With r2SCAN+U, we obtain for Ge3MoO6 (space group C2221) a volume of 14.9 Å³ per atom.
Calculations on LaMgNiN3 (space group Cm) with r²SCAN yield a largest atomic moment of 0.79 μB, a magnetisation of 0.13 T, a size of the spin polarisation at Fermi level of 100 % and a lead of parallel spins over the best other order of 6 meV per magnetic atom.
With r2SCAN+rVV10, we obtain for YMg3AsP2 (space group R-3m) a formation energy of -1.06 eV per atom.
Calculations on V₃AsSe₃ (space group Cm, No. 8) with r2SCAN+rVV10 yield a largest atomic moment of 1.76 μB, a magnetisation of 0.00 T and a size of the spin polarisation at Fermi level of 0.00 %.
With r²SCAN, we obtain for FeOs₄AlB₂ (space group P6̄m2, No. 187) a largest atomic moment of 2.96 μB, a magnetisation of 0.00 T, a size of the spin polarisation at Fermi level of 0.00 % and a lead of parallel spins over the best other order of -142 meV per magnetic atom.
Calculations on the (100) surface plane of AgSbTe (space group Pnma, No. 62) with r2SCAN+rVV10 yield a work function of 4.51 eV.
With r²SCAN, we obtain for Sr₃ZrSe₅ (space group C2/m, No. 12) a volume of 31.3 Å³ per atom.
Calculations on GaSnTaO₆ (space group P1̄, No. 2) with r2SCAN+rVV10 yield a formation energy of -2.47 eV per atom.
With r2SCAN+rVV10, we obtain for BeSnBi₂ (space group P4/nmm, No. 129) a net magnetic moment of 0.00 μB per atom.
With r2SCAN+rVV10, we obtain for Zn₃Sb₂P₄ (space group P2₁, No. 4) a formation energy of -0.19 eV per atom.
With r2SCAN+rVV10, by a search for non-collinear orders, we obtain for bismuth manganese trioxide (space group P6₃cm, No. 185) a net moment with spins free to turn of 0.00 μB per formula unit.
Calculations on bismuth antimonide (space group R3m, No. 160) (NM calculation) with r2SCAN+rVV10 yield a formation energy of -0.01 eV per atom.